Simulation summary

zinc blende ZnO with Ca on 4.17% of the cation sites, stress-free, one quasi-random Zn46Ca2O48 cell; r2SCAN+rVV10 (remark: not checked against measurements); lattice constant a 4.563 Å